{"compound": "OH-terminated α-cristobalite SiO2(101) with 4.9 single Si-OH groups per nm²", "system": "band of the Sn-O stretch of OH bonded to Hf and Sn (one mode per cell) at the reacting site after the step Sn-O-H* + HfCl4 → Sn-O-HfCl3* + HCl (earlier: SnCl4 binds at O-H and loses Cl as HCl, then H2O replaces the grafted group's Cl with OH, releasing HCl (three times)), in-plane cell area of 1.6 nm²", "method": "rev-vdW-DF2", "remark": "such values missed their lab check in r2SCAN+rVV10; the product may have lower forms; less sure, as it couples to atoms that were held", "harmonic frequency [1/cm]": 487}